Simulation summary

With DFT-PBEsol, we obtain for a neutral Mg vacancy in MgZnO2 in #26 (32 atoms per supercell) a net μ_spin per cell of 2 Bohr magnetons and a highest spin magnetic moment among all atomic sites of 0.270 Bohr magnetons.
Calculations on a neutral Al vacancy (site 1 of 5) in Ru2Co2PtAl5 in #99 (pure-element reservoirs, 40-atom supercell) with PET-OMat-S (machine-learned potential) yield an E_form of 2.51 eV.
Calculations on a neutral Al-on-Sc antisite (next to 4 Ag and 4 Al) in Sc4AgAl3 in Pmmm (32-atom cell) with rMS-RPBEl yield a DOS within ~0.4 eV of E_F of 0.615 states/eV per atom.
With BEEF-vdW, we obtain for a neutral S vacancy (site 6 of 6) in Hg5ZnS6 in P3m1 (36-atom cell) a calculated largest energy gap near the Fermi level of 0.476 eV and a calculated ε(lowest unoccupied) − ε(highest occupied) of 0.476 eV.
With DFT-PBEsol, we obtain for the MgScCu2 (10-10) surface in #194 (thickness t = 11.4 Å) a DOS within ~0.2 eV of E_F of 0.754 states/eV per atom.
Calculations on the elpasolite Rb2NaCrF6 (110) surface (thickness t = 11.9 Å) with r2SCAN+rVV10 yield a highest spin magnetic moment among all atomic sites of 2.541 Bohr magnetons.
Calculations on a Mn substitutional on vanadium in Ta2VO6 in #136 (1-in-4 replacement) with r2SCAN+rVV10 (remark: not the ground state) yield a calculated largest energy gap near the Fermi level of 0.343 eV and a calculated ε(lowest unoccupied) − ε(highest occupied) of 0.343 eV.
Calculations on MgSc2TaN4 in #10 with DFT (r2SCAN) yield a lattice parameter a of 5.397 Å, a b of 3.125 Å and a c of 5.409 Å.
With DFT (LDA), we obtain for the Ni2AuCu (100) surface in #119 (thickness t = 3.7 Å) a work function of 5.04 eV.
Calculations on a neutral P antisite on the Al site (next to 4 P) in In4Al3P4As3 in #1 (pure-element reservoirs, 28-atom supercell) with DFT (LDA) (remark: doubtful: it includes the strain energy of another functional's geometry) yield an E_form of 2.89 eV.
Calculations on InSn3Se4 in #123 with DFT-PBEsol yield a DOS within ~0.2 eV of E_F of 0.215 states/eV per atom, a shear modulus (VRH average) of 24.81 GPa, a polycrystalline Young's modulus (Hill) of 64.83 GPa, an elastic constant C11 of 92.58 GPa, an elastic constant C12 of 60.28 GPa and an elastic constant C13 of 18.06 GPa.
Calculations on a W substitutional on Mn in beta-NiMn (1-in-16 replacement) with DFT-PBEsol yield a DOS within ~0.4 eV of E_F of 0.960 states/eV per atom, a spin polarization near E_F of -29.34 %, a net μ_spin per cell of 61.14 Bohr magnetons and a highest spin magnetic moment among all atomic sites of 3.392 Bohr magnetons.